[r2SCAN on r2SCAN+rVV10 geometries] a free-standing (110) film of 3 cation layers cut from rutile (P42/mnm) TiO2, bare (remark: not checked against measurements; these methods wrongly put other TiO2 phases below rutile): ΔE vs. bulk rutile (P42/mnm) = 378.2 meV per cation